| Crystal | Symmetry | Case | Functional | Remark | Result |
|---|---|---|---|---|---|
| cubic MgO | Fm-3m | struck Mg lattice atom, PKA bonded to 6 O, 184-atom supercell, T = 0 K, recoil about 3° off [211] and 37° from the direction to a bonded neighbor, impact parameter 1.1 Å with the O atom 3.5 Å ahead, single trajectory at a PKA energy of 56.3 eV | RPBE on r2SCAN geometries | not checked against measurements | E_stored (relaxed defect configuration) 9.80 eV |
| SiO2 on biaxially strained Si0.75Ge0.25(001) (in-plane lattice constant of Si) | - | Si dangling bond (backed by two Si and one Ge, a model of the Pb1 centre) near the interface, 1.0 Å into the Si0.75Ge0.25 from interface 1, total charge 0, reaction: Si-H + HF → Si-F + H2 | RPBE | one path at one site in one model; the products have a lower arrangement; not checked against measurements | reverse barrier 1.22 eV |
| Pt in place of one Co atom 0.2 Å below the Al/Co-terminated CoAl(110) surface | - | - | r2SCAN+rVV10 on rescaled rev-vdW-DF2 geometries | the same calculation in rev-vdW-DF2 missed its lab check on pure metals; the slab may have a lower magnetic state | reaction energy for substituting Pt for Co, consuming solid Pt and forming ferromagnetic solid Co -1.92 eV; solute segregation energy (zero at the corresponding site 4.1 Å deep, negative where this site is more stable) -1.19 eV |
| CHCHCHCHCHC adsorbed on the Ni(111) surface | - | - | rev-vdW-DF2 | - | shortest adsorbate-to-substrate C–Ni bond distance 1.83 Å; length of the longest C-C bond within the adsorbed species 1.46 Å |
| polar orthorhombic (Pca21) ZrO2 with Y on 6.25% of the cation sites and compensating vacancies on 1.56% of the O sites | - | (111) film at +1% biaxial strain, one quasi-random Zr30Y2O63 cell, uniform polarization reversal with the polar and spacer layers swapping roles | r²SCAN | the same calculation in r2SCAN+rVV10 missed its lab check; real films switch at far lower fields | intrinsic coercive field from the maximum slope of the switching path, forward 6.4 MV/cm; homogeneous-switching coercive field from the path's steepest slope, backward 4.7 MV/cm |
| amorphous In-Ga-Zn-O (In:Ga:Zn = 2:1:3) | - | O atom (bonded to 3 In and 1 Zn at 2.06 to 2.43 Å), no defects, quench #1 | HSE06 on r2SCAN geometries | such values missed their lab check; a learned potential made the glass | ¹⁷O quadrupole coupling constant (C_Q) 5.39 MHz |
| HfZrO4 | Pc | vacancy of Hf next to interstitial H, polar orthorhombic phase, Hf and Zr in alternate (001) planes, charge -3, C1 symmetry, local vibrational mode: the highest of 2, mainly a stretch of O-H | r²SCAN | - | change in harmonic wavenumber upon deuteration at the defect's H site -1009.3 cm^-1; ν(H)/ν(D) (harmonic, H → D at the defect) 1.374; harmonic isotopic shift on replacing ¹⁶O with ¹⁸O at a site 0.97 Å from the defect's H -12.1 cm^-1 |
| BaRh2B2 | I4/mmm | r2SCAN structure | HSE | - | ballistic conductance per unit area across the (001) plane 0.154 ×10¹⁵ S/m²; ballistic conductance per unit area across the (100) plane 0.232 ×10¹⁵ S/m²; ballistic conductance per unit area across the (110) plane 0.258 ×10¹⁵ S/m²; ballistic conductance per unit area across the (101) plane 0.229 ×10¹⁵ S/m²; ballistic conductance per unit area across the (111) plane 0.255 ×10¹⁵ S/m² |
| In2O3:Sn (Ia-3, 6.25% of In sites, [Sn] = 1.9×10²¹ cm⁻³) | - | ordered neutral dopants, site CN = 6 (O neighbors), undoped-host lattice (r2SCAN), site sym. -3, w/o SOC | r²SCAN | not checked against measurements; another form is close in energy, and other methods may prefer it | electron Fermi energy (E_F − E_c) with the donors replaced by host atoms and their electrons compensated by jellium 1.702 eV |
| Si | Fd-3m | ordered O-for-Si substitution (1 per 16 Si sites), charge-neutral Si15O supercell, space group Imm2, sheared along [11-2] on the (111) plane, all other stresses zero | r²SCAN | the cell distorts with no load, and only one orientation of that was followed | strain energy at 21% shear strain 105.6 meV per atom; strain energy at 24.5% shear strain 137.4 meV per atom; strain energy at 28% shear strain 170.6 meV per atom; strain energy at 31.5% shear strain 204.6 meV per atom; strain energy at 35% shear strain 238.4 meV per atom |
| cubic Au | Fm-3m | isolated [100] nanowire with a diameter of 1.07 nm, made, temperature 300 K, axial current flow, 21 atoms in the 1D unit cell | PBEsol + non-self-consistent spin-orbit coupling on rescaled r2SCAN geometries | not checked against measurements | conductance in the ballistic limit 8.76 G₀; ballistic electrical conductance divided by cross-section area 0.775 ×10¹⁵ S/m²; ballistic conductance per area normalized to the bulk value 0.878; conductivity relative to bulk at the same constant relaxation time 0.612 |
| antipolar orthorhombic (Pbca) Hf0.5Zr0.5O2 doped with 3.12 cat.% Ca, charge-compensated by oxygen vacancies on 1.56% of the O sites | - | -1% biaxial strain relative to the polar phase's (111) plane, lowest-energy orientation for this phase, one Zr16Hf15CaO63 SQS cell | DFT-LDA | not checked against measurements | energy referenced to the polar Pca21 film -16.5 meV per formula unit |